First-principles data

La2SbTe in R-3m was studied in PBEsol, where its electronic density of states near the Fermi level (within about 0.2 eV) equals 0.465 states/eV per atom, its ⟨v_F⟩ equals 5.817 10⁵ m/s, its VRH shear modulus G equals 30.45 GPa, its aggregate Young's modulus Y (VRH) equals 78.01 GPa, its single-crystal elastic constant C11 equals 99.75 GPa and its single-crystal elastic constant C12 equals 31.04 GPa. Within PBEsol, C4 Hf2 Mo1 Zr1 in Pmmm (at the lattice parameters of Ti2ZrMoC4) is found to have an electronic density of states near the Fermi level (within about 0.2 eV) of 0.340 states/eV per atom. Within AM05, Ca1 In1 Mg1 Sc1 in F-43m is found to have an electronic density of states near the Fermi level (within about 0.2 eV) of 0.674 states/eV per atom and a ⟨v_F⟩ of 2.881 10⁵ m/s. Within r²SCAN+rVV10, FeCu4S4 in I-42m (at 4.5 GPa) is found to have an electronic density of states near the Fermi level (within about 0.2 eV) of 0.290 states/eV per atom, a spin polarization near the Fermi level of 96.38 % and a maximum local spin moment of 3.194 μ_B. Within vdW-DF, Ag2Cu3Al2 in C2/m (-3% uniaxial strain along [001], other dimensions held) is found to have an electronic density of states near the Fermi level (within about 0.2 eV) of 0.268 states/eV per atom, a strain energy of 6.160 meV/atom and a uniaxial stress (tension positive) of -4.269 GPa. Al6 Lu1 Ti1 in P4/mmm was studied in r2SCAN, where its electronic density of states near the Fermi level (within about 0.2 eV) equals 0.330 states/eV per atom. Within r²SCAN-L, C2 Ge1 P1 Ti4 in P-6m2 (remark: doubtful: the average over energy may be far from the value at the Fermi level itself, and can even change the other way) is found to have an electronic density of states near the Fermi level (within about 0.2 eV) of 0.405 states/eV per atom. Ag1 Al1 Zr2 in P4/mmm (at the lattice parameters of MgZr2Al) was studied in BEEF-vdW, where its electronic density of states near the Fermi level (within about 0.2 eV) equals 1.008 states/eV per atom and its ⟨v_F⟩ equals 3.461 10⁵ m/s.